Calculated properties

| Compound | Symmetry | System | Method | Remark | Result |
|---|---|---|---|---|---|
| YCu4In | F-43m | electrons | r²SCAN + SOC | The undoped crystal's own electrons and holes change the coefficient by 10 μV/K or more up to 10²⁰ per cm³ at 300 K, up to 10²⁰ at 600 K and up to 10²⁰ at 900 K, and the second set's often at heavier doping and lower temperature too. Those values, of which some even have their sign reversed, hang on the overlap, and on giving electrons and holes the same relaxation time. r2SCAN can close a real gap. HSE06 gives these bands no gap | highest power factor over relaxation time (300 K) 8.7 ×10¹⁰ W/(m K² s); highest power factor over relaxation time (600 K) 30 ×10¹⁰ W/(m K² s); highest power factor over relaxation time (900 K) 57 ×10¹⁰ W/(m K² s) |
| CaBi2O6 | P42/mnm | at 300 K | DFT-r2SCAN | - | median free path (heat carriers) 55 nm; median speed (heat carriers) 2.6 km/s; median lifetime (heat carriers) 17 ps |
| Sr2ZnHfS5 | Cmc21 | holes | r²SCAN + SOC | - | Seebeck coefficient at 600 K (doping 1e+18 per cm³) 640 μV/K; Seebeck coefficient at 600 K (doping 1e+19 per cm³) 443 μV/K; Seebeck coefficient at 600 K (doping 1e+20 per cm³) 252 μV/K; Seebeck coefficient at 600 K (doping 1e+21 per cm³) 92 μV/K |
| ordered Mg0.25Zn0.75WO4 | P2 | - | DFT-r2SCAN | without LO-TO splitting | highest zone-center phonon frequency 908 cm⁻¹ |
| Ca3Ge2P4 | P21/c | electrons | r²SCAN + SOC | The undoped crystal's own electrons and holes change the coefficient by 10 μV/K or more up to 10¹⁸ per cm³ at 900 K, and the second set's often at heavier doping and lower temperature too. Those values hang on the gap, and on giving electrons and holes the same relaxation time. r2SCAN usually makes a gap too narrow. HSE06 gives these bands a gap of 1.37 eV | highest power factor over relaxation time (with a coefficient of at least 100 microvolt per K, 300 K) 11 ×10¹⁰ W/(m K² s) |
| phosgenite-type Pb2(CO3)Br2 | - | - | DFT-r2SCAN | without LO-TO splitting | highest zone-center phonon frequency 1501 cm⁻¹ |
| CsSbO(OH)4 | P-1 | - | DFT-r2SCAN | - | electronic permittivity 2.65; ionic permittivity 3.65; refractive index 1.63; birefringence 0.034; reflectance below the gap 0.057; electronic polarisability 11.7 Å³ per formula unit |
| Li3AuS2 | Ibam | holes | r²SCAN + SOC | - | highest power factor over relaxation time (with a coefficient of at least 100 microvolt per K, 300 K) 9.6 ×10¹⁰ W/(m K² s) |
| IrSbSe | Pca21 | electrons | r²SCAN + SOC | The undoped crystal's own electrons and holes change the coefficient by 10 μV/K or more up to 10¹⁸ per cm³ at 900 K, and the second set's often at heavier doping and lower temperature too. Those values hang on the gap, and on giving electrons and holes the same relaxation time. r2SCAN usually makes a gap too narrow. HSE06 gives these bands a gap of 1.55 eV | highest power factor over relaxation time (300 K) 6.9 ×10¹⁰ W/(m K² s); highest power factor over relaxation time (600 K) 24 ×10¹⁰ W/(m K² s); highest power factor over relaxation time (900 K) 47 ×10¹⁰ W/(m K² s) |
| VP4 | C2/c | at 600 K | DFT-r2SCAN | - | median speed (heat carriers along the best direction) 3.3 km/s; median lifetime (heat carriers along the best direction) 7.0 ps |
| CuCoF7 | Imma | - | r²SCAN+U | - | rms displacement at 298 K (F, a) 0.123 Å; rms displacement at 298 K (F, b) 0.136 Å; rms displacement at 298 K (F, c) 0.151 Å |
| LiAuF4 | C2/c | holes | HSE06 + SOC | The holes are so heavy that they may hop rather than move in bands, which the calculation assumes | Seebeck coefficient at 300 K (doping 1e+18 per cm³) 772 μV/K; Seebeck coefficient at 300 K (doping 1e+19 per cm³) 573 μV/K; Seebeck coefficient at 300 K (doping 1e+20 per cm³) 376 μV/K; Seebeck coefficient at 300 K (doping 1e+21 per cm³) 183 μV/K |